According to DFT (PBEsol), a Co dopant on a Ga site in GaSb (defect charge -1, spin magnetic moment 3 μ$_{B}$) (remark: the host's gap nearly or wholly closes in this functional) has a spring constant along the Co–Sb axis for each of the 4 nearest Sb atoms of 5.8 eV/Å².